Calculated properties

| formula | functional | remark | result |
|---|---|---|---|
| non-crystalline Si:H (61 at.% Si and 39 at.% H, density 1.819 g/cm³) | r2SCAN | a learned potential made the glass | ε(0) 8.96 |
| amorphous Hf42Al29Zr20La9 oxide | r2SCAN | a learned potential made the glass | ε(0) 17.6 |
| non-crystalline GeSeS (atomic ratio Ge:Se:S = 14:80:6) | r2SCAN | a learned potential made the glass | ε(0) 7.48 |
| amorphous Ti76Ta9Hf8Zr7 oxide | r2SCAN | a learned potential made the glass | ε(0) 27.6 |
| non-crystalline Zr–Y–O–N (27.4 at.% Zr, 10.1 at.% Y, 47.5 at.% O and 15 at.% N) | r2SCAN | a learned potential made the glass | ε(0) 23.1 |
| non-crystalline Ti–Si–Ta–O (16.6 at.% Ti, 11.4 at.% Si, 4.6 at.% Ta and 67.4 at.% O) | r2SCAN with HSE06's shift | a learned potential made the glass | calculated E_g (Tauc) 4.47 eV; refractive index at 633 nm 1.928 |
| non-crystalline Si–Al–O–N (34.9 at.% Si, 4.8 at.% Al, 27.2 at.% O and 33.2 at.% N) | r2SCAN with HSE06's shift | a learned potential made the glass | calculated E_g (Tauc) 5.27 eV; refractive index at 633 nm 1.805 |
| non-crystalline SiSeS (atomic ratio Si:Se:S = 12:46:42) | r2SCAN with HSE06's shift | a learned potential made the glass; this method failed a lab check: Tauc gap, between like materials | calculated E_g (Tauc) 1.85 eV |
| non-crystalline Si–Ti–Ca–O (21.8 at.% Si, 7.7 at.% Ti, 5.6 at.% Ca and 64.8 at.% O) | r2SCAN+rVV10 | a learned potential made the glass | mass density ρ_m 2.744 g/cm^3; Young's modulus 70.3 GPa; mean cation coordination number 4.57; average bond length d_avg 1.861 Å; formation energy -3.10 eV atom⁻¹ |
| non-crystalline SbTeSe (atomic ratio Sb:Te:Se = 23:40:37) | r2SCAN+D3 | a learned potential made the glass | formation energy -0.0406 eV atom⁻¹ |
| non-crystalline Zn–In–O (28.3 at.% Zn, 17.4 at.% In and 54.3 at.% O) | r2SCAN | a learned potential made the glass | ε(0) 12.6 |
| non-crystalline In–Sn–Ge–O (20.6 at.% In, 13.6 at.% Sn, 2.6 at.% Ge and 63.2 at.% O) | r2SCAN with HSE06's shift | a learned potential made the glass | refractive index at 633 nm 2.093 |
| non-crystalline Zr–Hf–Ba–Sc–O (19.7 at.% Zr, 7.5 at.% Hf, 6.1 at.% Ba, 2.5 at.% Sc and 64.2 at.% O) | r2SCAN+rVV10 | a learned potential made the glass | mass density ρ_m 6.042 g/cm^3; Young's modulus 108 GPa; mean cation coordination number 6.48; average bond length d_avg 2.261 Å; formation energy -3.63 eV atom⁻¹ |
| non-crystalline Si–B–O (27 at.% Si, 7.6 at.% B and 65.4 at.% O) | r2SCAN | a learned potential made the glass | ε(0) 3.58 |
| non-crystalline Y–Hf–O–N (20.9 at.% Y, 18.5 at.% Hf, 44.8 at.% O and 15.7 at.% N) | r2SCAN with HSE06's shift | a learned potential made the glass | calculated E_g (Tauc) 3.70 eV; refractive index at 633 nm 2.215 |
| non-crystalline Si–Ca–O–N (35.6 at.% Si, 4.4 at.% Ca, 28.8 at.% O and 31.2 at.% N) | r2SCAN with HSE06's shift | a learned potential made the glass | calculated E_g (Tauc) 5.04 eV; refractive index at 633 nm 1.811 |
| non-crystalline GeAsSe (atomic ratio Ge:As:Se = 34:36:30) | r2SCAN | a learned potential made the glass | ε(0) 16.9 |
| non-crystalline Zn–Si–Ga–O (29.2 at.% Zn, 8 at.% Si, 7.1 at.% Ga and 55.8 at.% O) | r2SCAN with HSE06's shift | a learned potential made the glass | refractive index at 633 nm 1.855 |
| non-crystalline Si–Ca–O (31.3 at.% Si, 3.1 at.% Ca and 65.6 at.% O) | r2SCAN with HSE06's shift | a learned potential made the glass | calculated E_g (Tauc) 7.12 eV; refractive index at 633 nm 1.499 |
| non-crystalline Ta–Ti–O (27.1 at.% Ta, 1.7 at.% Ti and 71.2 at.% O) | r2SCAN with HSE06's shift | a learned potential made the glass | calculated E_g (Tauc) 4.58 eV; refractive index at 633 nm 2.121 |
| non-crystalline GeSe (atomic ratio Ge:Se = 18:82) | r2SCAN with HSE06's shift | a learned potential made the glass; this method failed a lab check: Tauc gap, between like materials | calculated E_g (Tauc) 1.71 eV |
| a-FeBP (atomic ratio Fe:B:P = 62:16:22) | r2SCAN | a learned potential made the glass | mass density ρ_m 6.608 g/cm^3; average number of nearest neighbors per atom 11.1; average bond length d_avg 2.443 Å; formation energy -0.0872 eV atom⁻¹ |
| amorphous Y48Zr23Al16Hf13 oxynitride with 35% N | r2SCAN with HSE06's shift | a learned potential made the glass | calculated E_g (Tauc) 3.58 eV; refractive index at 633 nm 2.242 |
| non-crystalline SiC₃.₅₄₅ (density 2.014 g/cm³) | r2SCAN+rVV10 | a learned potential made the glass | Young's modulus 159 GPa; average number of nearest neighbors per atom 3.23; average bond length d_avg 1.679 Å; formation energy 0.581 eV atom⁻¹; hydrostatic stress (compression positive) -3.5 GPa |